DFT results

compound, space group, case, method, remark, result
clean α-Al2O3(0001), -, "F atom (bonded to Al of the surface; 2.3 Å above the adsorbate-free surface's top heavy atom) of reacted WF6 (split into F4W (on Al and O) and 2 × F (on Al)), adsorbed at an areal density of 0.73/nm²", PBEsol ΔSCF on r²SCAN+rVV10 geometries, not checked against measurements; other products may be lower, F 1s core-level shift (CLS) from the line of F bound to W in gas-phase WF6 -3.94 eV
fluorine-passivated Si(100)-2×1 surface with a single F on every dimer atom, -, "F atom (bonded to Si of the surface; one of 2 alike) of reacted F2 (split into 2 × F (on Si)), adsorbed at an areal density of 0.85/nm²", r²SCAN ΔSCF on r²SCAN+rVV10 geometries, not checked against measurements; other products may be lower, F 1s core-electron binding energy shift (ΔCEBE) relative to F bound to F in an isolated F2 molecule -4.64 eV; initial-state contribution to the F 1s core-level shift relative to F bonded to F in gas-phase F2 -1.72 eV; core-hole relaxation part of ΔEB(F 1s) w.r.t. F bound to a neighbouring F in gas-phase F2 -2.92 eV
CH3-terminated amorphous SiO2 (4.1 Si-CH3 nm⁻²), -, "F atom (bonded to Si of the surface) of reacted NF3 (split into CH3F2N (with CH3 from the slab, with no bond to the surface) and F (on Si)), adsorbed at an areal density of 0.69/nm²", r²SCAN ΔSCF on r²SCAN+rVV10 geometries, "not checked against measurements; one small patch, and a learned potential made the glass; other products may be lower", F 1s core-level shift (CLS) from the line of F bound to N in gas-phase NF3 -2.86 eV; ΔBE_initial(F 1s) vs. F bonded to N in NF3(g) -2.32 eV; final-state term of ΔBE(F 1s) vs. gas-phase NF3 (reference F bonded to N) -0.54 eV
bare NiAl (110) substrate, -, "F atom (in F5W; bonded to W; one of 2 alike) of reacted WF6 (split into F5W (on Al and Ni) and F (on Al)), adsorbed at an areal density of 1.08/nm²", RPBE ΔSCF on r²SCAN+rVV10 geometries, not checked against measurements; other products may be lower, F 1s core-level shift (CLS) from F bound to W in gas-phase WF6 after conversion to the vacuum scale by adding the adsorbate-free surface's work function -4.01 eV
"hydroxylated monoclinic HfO2(-111), with 2.3 terminal OH and 2.3 bridging OH per nm²", -, "F atom (bonded to C, and to Hf of the surface; one of 2 alike) of intact adsorbed octafluorocyclobutane, coverage 0.76 per nm²", r²SCAN ΔSCF on r²SCAN+rVV10 geometries, not checked against measurements, F 1s core-level shift (CLS) from the line of F bound to C in gas-phase C4F8 -0.65 eV; ΔBE_initial(F 1s) vs. F bonded to C in C4F8(g) 0.77 eV; final-state term of ΔBE(F 1s) vs. gas-phase C4F8 (reference F bonded to C) -1.42 eV
rutile GeO2, P42/mnm, "F on O's site next to a vacancy of Ge, charge -3, atom: F with 2 Ge at 1.90 to 1.91 Å, part of the defect", PBEsol ΔSCF on r²SCAN geometries, "such values missed their lab check, which had only other elements", ΔEB(F 1s) relative to F_O (q = +1) -2.10 eV
bare TiN (100) substrate, -, "F atom (in C4F6; bonded to C; F-C 1.30 Å; one of 2 alike) of reacted octafluorocyclobutane (split into C4F6 (on Ti) and 2 × F (on Ti)), adsorbed at an areal density of 0.86/nm²", RPBE ΔSCF on r²SCAN+rVV10 geometries, "not checked against measurements; other products may be lower; a charge-transfer final state, so the main line may lie higher", F 1s core-level shift (CLS) from F bound to C in gas-phase C4F8 after conversion to the vacuum scale by adding the adsorbate-free surface's work function -2.82 eV
pristine Mo(110), -, "F atom (bonded to 3 Mo of the surface; one of 3 alike) of the adsorbed product of the step WF4* → WF3* + F* (earlier: WF6 dissociates at its bond to F, then the fragment gives F to the face), adsorbed at an areal density of 0.89/nm²", r²SCAN ΔSCF on r²SCAN+rVV10 geometries, not checked against measurements; the product may have lower forms, "F 1s core-level shift (CLS) from F bound to W in gas-phase WF6 after conversion to the vacuum scale by adding the adsorbate-free surface's work function -4.17 eV; initial-state contribution to the F 1s core-level shift relative to F bonded to W in gas-phase WF6, with the work function of the adsorbate-free surface added -0.93 eV; final-state component ΔE_final of the F 1s shift from F bonded to W in WF6 gas, after addition of the work function of the surface without adsorbate -3.24 eV"
"Ir(111), with a quarter layer of O in fcc hollows (2×2)", -, "F atom (bonded to Ir of the surface) of reacted CF (split into CO (with O from the slab, on Ir) and F (on Ir)), coverage 0.98 per nm²", r²SCAN ΔSCF on r²SCAN+rVV10 geometries, not checked against measurements; other products may be lower, "F 1s core-level shift (CLS) from F bound to H in gas-phase HF after conversion to the vacuum scale by adding the adsorbate-free surface's work function -6.84 eV; initial-state contribution to the F 1s core-level shift relative to F bonded to H in gas-phase HF, with the work function of the adsorbate-free surface added -0.94 eV; final-state component ΔE_final of the F 1s shift from F bonded to H in HF gas, after addition of the work function of the surface without adsorbate -5.90 eV"
bare Cu(111), -, "F atom (in FN; bonded to N) of reacted NF3 (split into FN (on Cu) and 2 × F (on Cu)), coverage 1.14 per nm²", PBEsol ΔSCF on r²SCAN+rVV10 geometries, not checked against measurements; other products may be lower, F 1s core-level shift (CLS) from F bound to N in gas-phase NF3 after conversion to the vacuum scale by adding the adsorbate-free surface's work function -5.55 eV
bare Ru(0001), -, "F atom (bonded to 3 Ru of the surface) of adsorbed atomic F, coverage 0.99 per nm²", PBEsol ΔSCF on r²SCAN+rVV10 geometries, not checked against measurements, F 1s core-level shift (CLS) from F bound to H in gas-phase HF after conversion to the vacuum scale by adding the adsorbate-free surface's work function -5.83 eV
bare RuAl(110), -, "F atom (bonded to Al and Ru of the surface) of reacted CF (split into C (on Al and Ru) and F (on Al and Ru)), coverage 1.00 per nm²", PBEsol ΔSCF on r²SCAN+rVV10 geometries, not checked against measurements; other products may be lower, F 1s core-level shift (CLS) from F bound to H in gas-phase HF after conversion to the vacuum scale by adding the adsorbate-free surface's work function -5.25 eV
Ga1 N1, -, "fluorine atom occupying a nitrogen lattice site next to an interstitial fluorine atom (F_N–F_i), charge +1, atom: F with 2 Ga at 1.85 to 1.91 Å and 1 F at 2.13 Å, part of the defect", HSE06 ΔSCF on r²SCAN geometries, "such values missed their lab check, which had only other elements", ΔEB(F 1s) relative to F_N (q = +2) -1.52 eV